Simulation summary

Formula & Space group & System & Method & Remark & Result \\
\hline
NbO2 & P63/mmc, no. 194 & - & PBE+D3(BJ) & - & density of states within about 0.2 eV of the Fermi level 0.774 states/eV per atom \\
ZrNBr & - & two-dimensional (2D) nanosheet, +2% biaxial strain in its plane & LDA & - & electron affinity 5.11 eV \\
TiCrAlC & P3m1, no. 156 & -1.5% uniaxial strain along [0001] & GGA-PBEsol & - & volume 12.0 Å³/atom \\
ordered Zr0.5Ti0.5TaSi & Amm2, no. 38 & at 6 GPa & LDA & - & volume 15.7 Å³/atom \\
TiNb2TaC4 & P2/m, no. 10 & +1.2% uniaxial strain along [010] & r2SCAN+rVV10 & - & density of states within about 0.2 eV of the Fermi level 0.335 states/eV per atom; energy relative to the unstrained cell 2.494 meV/atom; uniaxial stress, positive in tension 5.960 GPa \\
KLaTi2O6 & I-42m, no. 121 & - & r²SCAN & - & electron effective mass 1.13 m_e \\
In4GaB3N8 & P3m1 & - & PET-OMAD-S (machine-learned potential) & - & volume 11.3 Å³/atom \\
PbCdSSe & R3m, no. 160 & - & GGA-PBEsol & - & electron effective mass 0.47 m_e \\
Nb3WMo3 & R3m & - & LDA & - & calculated band gap 0.00 eV \\
alpha-ZrNCl & Pmmn, no. 59 & - & PBE+D3(BJ) & - & static dielectric constant 17.6 \\
ordered Sn0.5Ge1.5Pb & I-4m2, no. 119 & - & GGA-PBE & - & density of states within about 0.2 eV of the Fermi level 0.157 states/eV per atom \\
1T-TiSe2 & P-3m1 & - & optB88-vdW & - & density of states within about 0.2 eV of the Fermi level 0.309 states/eV per atom; mean Fermi velocity 3.284 10⁵ m/s \\
ordered Ge0.5Si0.5O2 & Cmmm, no. 65 & +1% uniaxial strain along [010] & GGA-PBEsol & - & lattice constant a 6.068 Å; lattice constant b 6.190 Å; lattice constant c 2.777 Å; density 5.243 g/cm³; mean distance to the nearest neighbour 1.811 Å; shortest distance from Si to its first shell of neighbours 1.801 Å \\
Mo3InSe3 & P63/m, no. 176 & - & LDA & - & volume 20.5 Å³/atom \\
TiNbB4 & P6/mmm & - & PET-OMAD-S (machine-learned potential) & - & elastic constant C44 234.1 GPa; Poisson's ratio (Hill average) 0.152; longitudinal speed of sound in a polycrystal 9.630 km/s; transverse speed of sound in a polycrystal 6.166 km/s; elastic Debye temperature 979.7 K \\
InPb & Pm-3m, no. 221 & on the lattice of LiPb & PET-OMAD-S (machine-learned potential) & without LO-TO splitting & highest zone-center phonon 134 cm-1 \\
In2AlSb3 & P3m1, no. 156 & - & PBE+D3(BJ) & - & volume 33.2 Å³/atom \\
CdHg5S6 & C2 & - & r2SCAN+D4 & doubtful: it includes the strain energy of another functional's geometry & formation energy -0.32 eV/atom \\
ordered Ga0.8Al0.2As & Cm, no. 8 & - & GFN1-xTB (tight binding) & - & lowest optical phonon at the zone centre (negative if imaginary) 55.56 cm⁻¹ \\
WMoS4 & - & sheet & MS2 & - & ionization potential 6.00 eV \\
Co15Al4 & P4/mmm, no. 123 & - & SevenNet-l3i5 (machine-learned potential) & - & elastic constant C44 96.50 GPa; Poisson's ratio (Hill average) 0.354 \\
MnP-type PtSi & - & -1.5% biaxial strain in the (010) plane & GGA-PBEsol & - & density of states within about 0.2 eV of the Fermi level 0.222 states/eV per atom; energy relative to the unstrained cell 4.882 meV/atom; mean in-plane stress, positive in tension -3.701 GPa \\
ordered In0.75Ga0.25N & P-43m, no. 215 & - & LDA & doubtful: the gap is so narrow that the bands may be crossed or inverted & calculated smallest direct gap 0.094 eV \\
Cu2SnS3 & Cm, no. 8 & Cm order & HSE & - & calculated band gap 0.00 eV \\
In4Ga3P7 & R3m & - & PET-OMat-S (machine-learned potential) & without LO-TO splitting & highest zone-center phonon 355 cm-1 \\
α-Si3N4 & - & -1% uniaxial strain along [1-100] & r²SCAN & - & energy relative to the unstrained cell 1.221 meV/atom; uniaxial stress, positive in tension -3.682 GPa \\
Ga7N3As3Sb & R3m, no. 160 & - & MACE-MPA-0 (machine-learned potential) & - & lowest optical phonon at the zone centre (negative if imaginary) 27.48 cm⁻¹ \\
RbCuO & I4/mmm, no. 139 & started as I-4m2 & r²SCAN & - & calculated smallest direct gap 1.533 eV \\
Mo3S4Te2 & - & two-dimensional (2D) nanosheet, +1.6% uniaxial strain along a shortest lattice vector & GGA-PBEsol & doubtful & ionization potential 4.86 eV \\
MoSe2 & - & two-dimensional (2D) nanosheet & rSCAN & - & calculated band gap 1.51 eV \\
FePt2Ni & Pmmm & +2.4% uniaxial strain along [001] & MACE-MPA-0 (machine-learned potential) & - & volume 13.8 Å³/atom \\
AlTaO4 & Cmmm, no. 65 & -1% biaxial strain in the (100) plane & GGA-PBE & - & lowest optical phonon at the zone centre (negative if imaginary) 119.6 cm⁻¹; mean electronic relative permittivity 4.656; long-wavelength refractive index (mean over directions) 2.158 \\